First-principles data

Within r²SCAN+rVV10, an adatom of H on free-standing monolayer ZrNCl (β) (remark: depends on the cell's size; a carrier spreads over the cell; the same atoms are lower as another defect; not checked against measurements) is found to have a ΔHf(q = 0) vs H₂ gas of 2.24 eV. substitutional carbon on the sulfur sublattice of a suspended 2H-MoS₂ monolayer at 2% compressive biaxial strain was studied in r²SCAN+rVV10 (remark: a lower bound, as the guest's own compounds aren't counted; not checked against measurements), where its charge-neutral formation energy, Mo-rich limit, C from graphite equals 2.51 eV and its charge-neutral formation energy, S-rich limit, C from graphite equals 3.88 eV. Within r²SCAN+rVV10, substitutional Ni–Se vacancy complex, with Ni at the W site, in freestanding monolayer 2H-WSe₂ (remark: not checked against measurements) is found to have a formation energy when neutral (from fcc Ni, bcc W and solid Se) of 4.73 eV. a single titanium atom adsorbed on a suspended TiS₃ monolayer was studied in HSE (remark: depends on the cell's size; the same atoms are lower as another defect; not checked against measurements), where its formation energy of the neutral defect relative to hcp Ti equals -0.51 eV, its zero-charge formation energy in Ti-rich growth conditions equals -0.51 eV and its zero-charge formation energy in S-rich growth conditions equals 3.97 eV. Within HSE, monolayer penta-PdSe₂ (free-standing) containing Fe_Pd (remark: a hybrid suits the metal reservoir poorly; not checked against measurements) is found to have a formation energy when neutral (from bcc Fe and fcc Pd) of 0.78 eV. monolayer penta-PdS₂ (free-standing) containing Ag_Pd was studied in HSE (remark: a hybrid suits the metal reservoir poorly; not checked against measurements), where its formation energy when neutral (from fcc Ag and fcc Pd) equals 1.78 eV. Si on Ge's site in free-standing monolayer GeS (puckered) was studied in rev-vdW-DF2 (remark: not checked against measurements), where its formation energy when neutral (from diamond-structure Si and diamond-structure Ge) equals 0.55 eV. free-standing phosphorene monolayer with In at one P site was studied in HSE (remark: not checked against measurements), where its formation energy when neutral (from solid In and black P) equals 0.92 eV and its neutral formation energy with μ_P from the monolayer itself and the rest from the elements equals 0.93 eV.